Simulation summary

compound & case & method & remark & ¹¹⁵In quadrupolar coupling constant C_Q [MHz] \\
\hline
amorphous multicomponent oxide with In, Ga and Zn cations in a mole ratio of 3:2:1 & In atom (bonded to 6 O at 2.06 to 2.40 Å), defect-free, quenched sample 3 & LAK on r2SCAN geometries & such values missed their lab check, which had only other elements; a learned potential made the glass & -203 \\
amorphous indium gallium oxide with an atomic In:Ga ratio of 2:1 & In atom (bonded to 5 O at 2.00 to 2.18 Å) (the higher in coupling of 2 such), defect-free, quenched sample 8 & LAK on r2SCAN geometries & such values missed their lab check, which had only other elements; a learned potential made the glass & 145 \\